{"formula": "CoAuSn6", "sg": "R-3", "case": "Fe_Co center, 1 in 4", "xc": "DFT (r2SCAN)", "unit-cell parameter a [angstrom]": 6.422, "length of lattice vector c [angstrom]": 16.26, "mean dopant-site bond length (CN = 6) [angstrom]": 2.612, "relative change in volume per atom [%]": 1.034}
{"formula": "YCoSn", "sg": "Pnma", "xc": "DFT (LDA)", "remark": "doubtful: it includes the strain energy of another functional's geometry", "formation energy [eV atom⁻¹]": -0.49}